Calculations on Mo at the fcc Rh Σ7 (321)[$\bar{1}$11] symmetric tilt GB (substituting for Rh 2.4 Å from the boundary plane, one solute atom per 0.81 nm²) with r2SCAN meta-GGA (remark: this method missed its lab check) yield a segregation energy from a substitutional site in bulk Rh (negative if bound) of 0.20 eV.